Simulation summary

Crystal	Space group	System	Method	Remark	Result
In2GaAl2P5	I-4m2	-	DFT-PBEsol	-	calculated direct band gap 1.405 eV
K2TiCl2I4	C2/m	at the lattice parameters of K2HfCl2I4	GW (G₀W₀@PBEsol)	-	calculated direct band gap 2.710 eV
LiRhS2	R-3m	-	TPSSh	-	calculated direct band gap 1.910 eV
Sr2Ga3Ge	Pmm2	-	AM05	-	calculated band gap 0.00 eV
NbMoN	P4/nmm	biaxially strained by +2% in the (001) plane, cell otherwise fixed	DFT-HSE06	without LO-TO splitting	highest Γ-point phonon frequency 592 1/cm
YPtAs	P63mc	-	MACE-MPA-0 (machine-learned potential)	-	mean atomic volume 20.6 Å³/atom
YRuGa	P-6m2	-	vdW-DF2	-	mean density of states in a window of roughly ±0.2 eV centred on EF 0.762 states/eV per atom; mean Fermi velocity ⟨vF⟩ 4.357 10⁵ m/s
Sn3S5Se	P31m	-	HSE06+D3(BJ)	-	mean atomic volume 22.3 Å³/atom
NaLiPbGeS4	I-4	-	DFT-r2SCAN	-	mean atomic volume 22.1 Å³/atom
TeI3	Cm	on the lattice of TeBr3	rVV10	-	calculated band gap 0.70 eV
CsRbSrTe2O8	R3m	-	SevenNet-l3i5 (machine-learned potential)	-	mean atomic volume 20.0 Å³/atom
WMoN	C2/m	-	DFT (LDA)	doubtful: it includes the strain energy of another functional's geometry	ΔHf -0.59 eV/atom